MS0 gives Au3AgBi2In2 (Cm, monoclinic) (remark: doubtful: it includes the strain energy of another functional's geometry) an energy relative to the Pmmm ordering of -90.16 meV/atom.